First-principles data

## Cs6HgTl6Ge6 (R-3), (02-21) surface
PBEsol results
surface energy σ: 0.2 J/m2

## Hf₁₈MgLi₅N₂₄ (101̄3) surface (P3̄m1, trigonal)
PBEsol results
surface energy σ: 1.9 J/m2